First-principles data

Crystal & System & Theory & Remark & Result \\
\hline
bare Ru(0001) & reaction [C4H9S]* + AlMe2(OiPr) → Me* + [C4H9S]AlMe(OiPr)* (AlMe2(OiPr) = isopropoxodimethylaluminium) at a full inhibitor layer of butanethiol (bound by BuSH → C4H9S* + ½ H2; 5.7 per nm²), less one molecule per cell,, 1.57 nm² cell, gas at 10 Pa & transition-state theory on rev-vdW-DF2//r2SCAN+rVV10 & not checked against measurements; from a constrained structure, not a true saddle; the product can fall back, so it assumes a further step that takes 1 s; the separated products may be too high; the top may be a constrained point on the way into the layer; with estimated vibrations & log10 of the net rate per site in s⁻¹ at 150 °C, ignoring competing reactions -4.0; log10 of the net rate per site in s⁻¹ at 250 °C, ignoring competing reactions -6.2; log10 of the net rate per site in s⁻¹ at 350 °C, ignoring competing reactions -7.7 \\
amorphous SiO2 with 4.1 OH per nm² & reaction O-[C3H9Si]* + AlMe2(OiPr) → O-AlMe(OiPr)* + [C3H9Si]Me (AlMe2(OiPr) = isopropoxodimethylaluminium) at a full inhibitor layer of (dimethylamino)trimethylsilane (bound by SiMe3(NMe2) + H* → SiC3H9* + C2H7N; 2.8 per nm²), 1.45 nm² cell, gas at 10 Pa & transition-state theory on rev-vdW-DF2//r2SCAN+rVV10 & not checked against measurements; one patch of a glass that a learned potential made; the slab has a lower form; with estimated vibrations & log10 of the net rate per site in s⁻¹ at 150 °C, ignoring competing reactions -18.0; log10 of the net rate per site in s⁻¹ at 250 °C, ignoring competing reactions -15.4; log10 of the net rate per site in s⁻¹ at 350 °C, ignoring competing reactions -13.6 \\
OH-terminated amorphous HfO$_{2}$ (6.7 OH nm⁻²) & reaction O-H* + Hf(MeCp)2Me(OMe) → O-Hf(MeCp)2Me* + MeOH (Hf(MeCp)2Me(OMe) = methoxo(methyl)bis(methylcyclopentadienyl)hafnium) at a full inhibitor layer of butanethiol (bound by BuSH + OH* → C4H9S* + H2O; 3.3 per nm²), less one molecule per cell,, 1.19 nm² cell, gas at 10 Pa & transition-state theory on rev-vdW-DF2//r2SCAN+rVV10 & not checked against measurements; one patch of a glass that a learned potential made; with estimated vibrations & log10 of the net rate per site in s⁻¹ at 150 °C, ignoring competing reactions -1.3; log10 of the net rate per site in s⁻¹ at 250 °C, ignoring competing reactions -1.7; log10 of the net rate per site in s⁻¹ at 350 °C, ignoring competing reactions -2.1 \\
OH-terminated amorphous Al$_{2}$O$_{3}$ (7.2 OH nm⁻²) & reaction OH* + PhSH → SPh* + H2O (PhSH = benzenethiol), 1.11 nm² cell, gas at 10 Pa & transition-state theory on HSE06-D3(BJ)//r2SCAN+rVV10 & r2SCAN+rVV10 missed its lab check on sticking probabilities; a lower path may exist; one patch of a glass that a learned potential made; the slab has a lower form & log10 of the net rate per site in s⁻¹ at 150 °C, ignoring competing reactions 1.0; log10 of the net rate per site in s⁻¹ at 250 °C, ignoring competing reactions 0.6; log10 of the net rate per site in s⁻¹ at 350 °C, ignoring competing reactions 0.1; log10 of the net rate per site in s⁻¹ at 450 °C, ignoring competing reactions -0.2 \\
bare W(110) slab & reaction Ru(tmm)(CO)3 → Ru(tmm)(CO)2* + CO* (Ru(tmm)(CO)3 = tricarbonyl(trimethylenemethane)ruthenium) at a full inhibitor layer of butanal (bound by butanal → C4H7O* + ½ H2; 4.0 per nm²), less one molecule per cell,, 1.48 nm² cell, gas at 10 Pa & transition-state theory on rev-vdW-DF2//r2SCAN+rVV10 & not checked against measurements; from a constrained structure, not a true saddle; the inhibitors move aside, over an unknown barrier; the rate leaves out the wait in a deeper state, so may be far too fast; the top may be a constrained point on the way into the layer; with estimated vibrations & log10 of the net rate per site in s⁻¹ at 150 °C, ignoring competing reactions -7.9; log10 of the net rate per site in s⁻¹ at 250 °C, ignoring competing reactions -7.1; log10 of the net rate per site in s⁻¹ at 350 °C, ignoring competing reactions -6.4 \\
bare TiN(100) & reaction RuO4 → RuO3* + O* at a full inhibitor layer of trimethoxy(phenyl)silane (bound by SiPh(OMe)3 → SiC8H11O2* + CH3O*; 1.1 per nm²), less one molecule per cell,, 1.78 nm² cell, gas at 10 Pa & transition-state theory on optB88-vdW//r2SCAN+rVV10 & not checked against measurements; an unconfirmed saddle; other bonds change too; with estimated vibrations & log10 of the net rate per site in s⁻¹ at 150 °C, ignoring competing reactions 4.3; log10 of the net rate per site in s⁻¹ at 250 °C, ignoring competing reactions 4.3; log10 of the net rate per site in s⁻¹ at 350 °C, ignoring competing reactions 4.2 \\
amorphous Si$_{3}$N$_{4}$ with 4.3×10¹⁴ cm⁻² NH$_{2}$ and 4.3×10¹⁴ cm⁻² NH & reaction Ru(chd)(CO)3 → Ru(chd)(CO)2* + CO (Ru(chd)(CO)3 = tricarbonyl(1,3-cyclohexadiene)ruthenium) at a full inhibitor layer of acetylacetone (enol) (bound by Hacac + NH2* → C5H7O2* + NH3; 3.4 per nm²), less one molecule per cell,, 1.16 nm² cell, gas at 10 Pa & transition-state theory on rev-vdW-DF2//r2SCAN+rVV10 & not checked against measurements; a lower path may exist; from a constrained structure, not a true saddle; its edge-sharing tetrahedra may be unusually reactive; one patch of a glass that a learned potential made; the slab has a lower form; with estimated vibrations & log10 of the net rate per site in s⁻¹ at 150 °C, ignoring competing reactions -22.7; log10 of the net rate per site in s⁻¹ at 250 °C, ignoring competing reactions -18.5; log10 of the net rate per site in s⁻¹ at 350 °C, ignoring competing reactions -15.7 \\
bare Cu(111) & reaction Hf(NEtMe)4 → Hf(NEtMe)3* + NEtMe* (Hf(NEtMe)4 = tetrakis(ethylmethylamido)hafnium) at a full inhibitor layer of acetylacetone (enol) (bound by Hacac → C5H7O2* + ½ H2; 2.7 per nm²), less one molecule per cell,, 1.48 nm² cell, gas at 10 Pa & transition-state theory on r2SCAN+rVV10 & not checked against measurements; an unconfirmed saddle; the inhibitors move aside, over an unknown barrier; the product can fall back, so it assumes a further step that takes 1 s; with estimated vibrations & log10 of the net rate per site in s⁻¹ at 150 °C, ignoring competing reactions -17.0; log10 of the net rate per site in s⁻¹ at 250 °C, ignoring competing reactions -17.0; log10 of the net rate per site in s⁻¹ at 350 °C, ignoring competing reactions -16.9 \\
bare Mo(110) slab & reaction [C4H9S]* + SiH2(NEt2)2 → NEt2* + [C4H9S]SiH2(NEt2) (SiH2(NEt2)2 = bis(diethylamino)silane) at a full inhibitor layer of butanethiol (bound by BuSH → C4H9S* + ½ H2; 5.9 per nm²), less one molecule per cell,, 1.54 nm² cell, gas at 10 Pa & transition-state theory on optB88-vdW//r2SCAN+rVV10 & not checked against measurements; from a constrained structure, not a true saddle; the final products' energy is unknown; with estimated vibrations & log10 of the net rate per site in s⁻¹ at 150 °C, ignoring competing reactions -55.0; log10 of the net rate per site in s⁻¹ at 250 °C, ignoring competing reactions -45.1; log10 of the net rate per site in s⁻¹ at 350 °C, ignoring competing reactions -38.4 \\
OH-terminated amorphous TiO$_{2}$ (4.1 OH nm⁻²) & reaction EtOH → OEt* + H* (by O-H scission; EtOH = ethanol), 1.46 nm² cell, gas at 10 Pa & transition-state theory on HSE06-D3(BJ)//r2SCAN+rVV10 & r2SCAN+rVV10 missed its lab check on sticking probabilities; one patch of a glass that a learned potential made; the product can fall back, so it assumes a further step that takes 1 s; the saddle may be that of another motion; with estimated vibrations & log10 of the net rate per site in s⁻¹ at 150 °C, ignoring competing reactions -6.6; log10 of the net rate per site in s⁻¹ at 250 °C, ignoring competing reactions -7.7; log10 of the net rate per site in s⁻¹ at 350 °C, ignoring competing reactions -8.5; log10 of the net rate per site in s⁻¹ at 450 °C, ignoring competing reactions -9.0 \\